DFT results

| Formula | Symmetry | System | Method | Remark | Result |
|---|---|---|---|---|---|
| alpha-quartz SiO2 | P3221, #154 | C–Li complex (C(O)–Li(i)), overall spin moment 1 μB when the defect charge is +2, 2 μB when it is +1, metastable arrangement when it is +2 | HISS | one charge is never the lowest (negative U); it has rearranged away from the named sites; the pair isn't bound at some charges; one vibration describes it poorly; such barriers missed their lab check, and real ones can be far lower | classical barrier to hole trapping by the defect in charge state +1, from configuration-coordinate curves 0.06 eV; Marcus-theory energy barrier to hole capture, initial charge +1 0.00 eV |
| monoclinic HfO2 | P21/c | Ba on Hf's site next to a vacancy of O, on the O site with 3 Hf neighbours at a mean 2.08 Å, net spin 0 μB at charge -2 and 1 μB at charge -3 | HSE06 | - | (2−/3−) CTL above the VBM 5.63 eV; (2−/3−) CTL below the CBM 0.09 eV |